Simulation summary

* ScInGa2O6 in R3, +0.75% equibiaxial strain in (0001): DFT (PBE) a-axis lattice constant 5.292 angstrom, lattice parameter c 14.13 angstrom, theoretical density 5.743 g/cc, mean nearest-neighbour distance 2.009 angstrom, minimum first-shell coordination distance d_min of Sc 2.075 angstrom, longest Sc bond length in the first coordination shell 2.225 angstrom